Simulation summary

WC gives Ni1 Pd2 Zn1 [Fm-3m] a formation energy of -0.26 eV/atom.

PET-OMAD-S (machine-learned potential) predicts that As4 Pd1 Pt1 [P21/c] has a formation energy of -0.43 eV/atom.

DFT-LDA predicts that Al3 As1 B1 Sb3 [Amm2] has a formation energy of -0.04 eV/atom.

HSE06 hybrid DFT gives ordered Cd0.2Zn0.8Se [I-4m2] a formation energy of -0.84 eV/atom.

rVV10 gives Sc3VO4Br4 [Fmm2] a formation energy of -2.72 eV/atom.

PET-MAD-S 1.6 (machine-learned potential) gives Pd2 V3 [I4/mmm] a formation energy of -0.22 eV/atom.

HSE06 hybrid DFT gives Sc2 Sn1 [P63/mmc] a formation energy of -0.59 eV/atom.

PET-OMAD-S (machine-learned potential) gives Al4PAs2Sb [P-42m] a formation energy of -0.35 eV/atom.

r2SCAN+rVV10 gives In1 O12 Y7 [Pm] a formation energy of -3.57 eV/atom.

AM05 predicts that Fr2AgScBr2Cl4 [I4/mmm] has a formation energy of -1.63 eV/atom.

MS2 gives C2 Ir1 [Immm] (remark: doubtful: it includes the strain energy of another functional's geometry) a formation energy of 1.14 eV/atom.

mBEEF gives Be1 Ca1 Se2 [Cm] (remark: doubtful: it includes the strain energy of another functional's geometry) a formation energy of -1.35 eV/atom.